Computed values

Formula  Symmetry  System  Functional  Remark  Result
GeH3Cl  Cmc21, orthorhombic  P = 4.5 GPa  rVV10  -  lowest optical phonon at the zone centre (negative if imaginary) 63.50 cm⁻¹
AgCuCdSiSe4  I-4, tetragonal  uniaxially strained by +3.6% along [110]  r2SCAN+D3(BJ)  -  calculated smallest direct gap 0.559 eV
V3S2  I4/mmm, tetragonal  P = 3 GPa  r2SCAN+D3(BJ)  -  volume 13.7 Å³/atom
LiHfIrSn  F-43m, cubic  -  r2SCAN meta-GGA  doubtful: two programs disagree under PBEsol  mean electron mass 5.54 m_e
Nb2S  P4/nmm, tetragonal  uniaxially strained by +3% along [110]  rVV10  -  density of states within about 0.2 eV of the Fermi level 0.669 states/eV per atom; energy relative to the unstrained cell 10.76 meV/atom; uniaxial stress, positive in tension 6.523 GPa
ScMgAu2  P4/mmm, tetragonal  -  AM05  -  density of states within about 0.2 eV of the Fermi level 0.487 states/eV per atom
YInS2  R-3m, rhombohedral  -  TASK  -  mean electron mass 1.18 m_e
Sr3Ga4  Immm, orthorhombic  -  HSE06 hybrid DFT  -  density of states within about 0.2 eV of the Fermi level 0.465 states/eV per atom; shear modulus (Hill average) 22.49 GPa; Young's modulus (Hill average) 55.24 GPa; Poisson's ratio (Hill average) 0.228; longitudinal speed of sound in a polycrystal 3.820 km/s; transverse speed of sound in a polycrystal 2.267 km/s